Simulation summary

| Compound | Space group | System | Functional | Remark | Result |
|---|---|---|---|---|---|
| tetragonal Mg3Sc4Rh | #123 | - | r²SCAN+D3(BJ)-ATM | - | calculated bandgap 0.00 eV |
| tetragonal ScRu2Ge2 | #139 | - | LDA | doubtful: it includes the strain energy of another functional's geometry | E_form -0.47 eV atom⁻¹ |
| monoclinic Zr7TiCo4 | #12 | two solute atoms near each other | rev-vdW-DF2 | - | density of states N(E) averaged over approximately EF ± 0.4 eV 1.140 states/eV per atom |
| tetragonal DyBiV2O8 | #119 | - | PBEsol+U | - | largest atomic spin magnetic moment 4.936 μB |
| SrIrNiSb2 | - | slab model of the (100) surface, thickness ≈ 11 Å, indices referred to the ordered cell, Co substituted for the outermost Ir | r2SCAN | doubtful | work function Φ 3.88 eV |
| hexagonal YCuAl | #189 | neutral copper vacancy (next to 3 Al and 6 Y), 27-site supercell | HSE03 | - | density of states N(E) averaged over approximately EF ± 0.4 eV 0.510 states/eV per atom |
| tetragonal NbW3 | #131 | neutral tungsten vacancy (12-fold site), 32-atom cell, Nb-rich growth conditions | BEEF-vdW | doubtful: it includes the strain energy of another functional's geometry | defect formation enthalpy ΔHf 3.65 eV |
| trigonal Pt12HfIn7 | #156 | two solute atoms far from each other | HSE06 | doubtful: it includes the strain energy of another functional's geometry | pair binding energy (negative = bound) -0.503 eV |